We ran ωB97M-V/C-PCM//B3LYP-D4 on the aqueous cleavage of the Si-O bond of Si(OH)3-OH by H2F3⁻ (3 further explicit waters, etchant at 1 mol/L, an alternative to the lowest path found, associative path) (remark: this method missed its lab check) and found that its ΔG‡ at 25 °C (maximum rise in G from the reactants or any prior minimum) is 54.9 kJ mol⁻¹. When the aqueous cleavage of the Si-Br bond of Si(SiH3)3-Br (a cluster model of silicon after a halogen's etch) by NH3 (3 further explicit waters, etchant at 1 mol/L, associative path) is calculated with LC-ωPBE-D3(BJ)/SMD//B3LYP-D4 (remark: this method missed its lab check), the ΔG‡ at 25 °C (maximum rise in G from the reactants or any prior minimum) is 43.6 kJ mol⁻¹ and the base-10 logarithm of the per-bond Eyring rate in s⁻¹ at 25 °C and an etchant concentration of 1 mol L⁻¹ is 5.2. We ran DLPNO-CCSD(T)/CBS//B3LYP-D4 plus ωB97M-V/SMD solvation on the hydrolysis of the Si–Br bond of SiH₃-Br in water (3 further explicit waters, in pure water, associative path) (remark: this method missed its lab check; rough, as its top isn't a saddle) and found that its ΔG‡ at 25 °C (maximum rise in G from the reactants or any prior minimum) is 22.9 kJ mol⁻¹ and its log₁₀(k_TST/s⁻¹) per bond (pure H₂O, 25 °C) is 8.8. When aqueous Si-N bond scission in Si(NH₂)₃-N(SiH₃)₂ (a cluster representing silicon nitride) by HF in the presence of H₃O⁺ (3 further explicit waters, etchant at 1 mol/L, its parts already together, associative path) is calculated with ωB97M-V/SMD//B3LYP-D4 (remark: this method missed its lab check; probably overstates the barrier, as another protonated group would leave first; ωB97M-V's Si-N barriers are far below those from measured etch rates), the ΔG‡ at 25 °C (maximum rise in G from the reactants or any prior minimum) is 84.7 kJ mol⁻¹ and the log10 of the reaction rate per bond in 1/s from the Eyring equation at 25 °C with the preassociated etchant complex at 1 M is -2.1. We ran ωB97M-V/C-PCM//B3LYP-D4 on F⁻-induced Si–N bond scission in Si(NHSiH₃)F₂-NHSiH₃ (a cluster representing silicon nitride) in water (3 further explicit waters, etchant at 1 mol/L, associative path) (remark: this method missed its lab check; ωB97M-V's Si-N barriers are far below those from measured etch rates) and found that its activation free energy at 25 °C (largest rise from the reactants or any earlier minimum, on or off the pathway) is 60.3 kJ mol⁻¹ and its base-10 logarithm of the per-bond Eyring rate in s⁻¹ at 25 °C and an etchant concentration of 1 mol L⁻¹ is 2.2. When the H₃PO₄-facilitated reaction of water with SiH(SiH₃)(OH)-SiH₃ (a silicon cluster model) that breaks the Si–Si bond in aqueous solution (3 further explicit waters, etchant at 1 mol/L, an alternative to the lowest path found, direct path with no adduct) is calculated with LC-ωPBE-D3(BJ)/SMD//B3LYP-D4 (remark: this method missed its lab check), the ΔG‡ at 25 °C (maximum rise in G from the reactants or any prior minimum) is 121.0 kJ mol⁻¹. When aqueous Si-N bond scission in Si(NH₂)₃-NH₂ (a cluster representing silicon nitride) by HF in the presence of H₃O⁺ (3 further explicit waters, etchant at 1 mol/L, its parts already together, an alternative to the lowest path found, associative path) is calculated with ωB97M-V/SMD//B3LYP-D4 (remark: this method missed its lab check; ωB97M-V's Si-N barriers are far below those from measured etch rates), the ΔG‡ at 25 °C (maximum rise in G from the reactants or any prior minimum) is 30.1 kJ mol⁻¹. When aq. H₂O₂ oxidation of Si(GeH₃)₂(OH)-GeH₃ (Si-Ge bond, SiGe cluster model) (3 further explicit waters, etchant at 1 mol/L, multistep oxidation) is calculated with LC-ωPBE-D3(BJ)/SMD//B3LYP-D4 (remark: this method missed its lab check; ωB97M-V's barriers for Ge and SiGe are far above those from measured etch rates), the ΔG‡ at 25 °C (maximum rise in G from the reactants or any prior minimum) is 110.1 kJ mol⁻¹ and the base-10 logarithm of the per-bond Eyring rate in s⁻¹ at 25 °C and an etchant concentration of 1 mol L⁻¹ is -6.5. When the aqueous cleavage of the Hf-O bond of Hf(OH)3-OTi(OH)3 (a cluster model of doped or mixed HfO2) by OH⁻ (3 further explicit waters, etchant at 1 mol/L, hydrolysis) is calculated with r2SCAN-D4/SMD//B3LYP-D4 (remark: this method missed its lab check; the metal has fewer neighbors than in many solids, so may react far more easily than its film; the metal may hold too few waters; ωB97M-V's barriers on metals are below measured ones; forms with a further bridge, which can be much lower, were left out), the ΔG‡ at 25 °C (maximum rise in G from the reactants or any prior minimum) is 64.1 kJ mol⁻¹ and the base-10 logarithm of the per-bond Eyring rate in s⁻¹ at 25 °C and an etchant concentration of 1 mol L⁻¹ is 1.6. When the aqueous cleavage of the B-O bond of B(OH)2-OSi(OH)3 (a cluster model of borosilicate glass) by acetic acid (3 further explicit waters, etchant at 1 mol/L, associative path) is calculated with PBE0-D3(BJ)/SMD//B3LYP-D4 (remark: this method missed its lab check), the ΔG‡ at 25 °C (maximum rise in G from the reactants or any prior minimum) is 61.7 kJ mol⁻¹ and the base-10 logarithm of the per-bond Eyring rate in s⁻¹ at 25 °C and an etchant concentration of 1 mol L⁻¹ is 2.0. We ran ωB97M-V/C-PCM//B3LYP-D4 on the aqueous cleavage of the Si-O bond of Si(OH)2-O in the ring Si(OH)2O(SiH2O)4 (a cluster model of SiO2) by HF with H3O⁺ (3 further explicit waters, etchant at 1 mol/L, its parts already together, an alternative to the lowest path found, associative path) (remark: this method missed its lab check) and found that its ΔG‡ at 25 °C (maximum rise in G from the reactants or any prior minimum) is 72.5 kJ mol⁻¹. When the splitting of the Si–O linkage of Si(NHSiH₃)₂(OH)-OSiH₃ (a molecular model of silicon oxynitride) by a molecule of HF in aqueous media (3 further explicit waters, etchant at 1 mol/L, associative path) is calculated with ωB97M-V/SMD//B3LYP-D4 (remark: this method missed its lab check), the ΔG‡ at 25 °C (maximum rise in G from the reactants or any prior minimum) is 52.7 kJ mol⁻¹, the base-10 logarithm of the per-bond Eyring rate in s⁻¹ at 25 °C and an etchant concentration of 1 mol L⁻¹ is 3.6 and the per-bond log_10(k_TST/L mol⁻¹ s⁻¹) at 25 °C in the dilute limit is 3.6.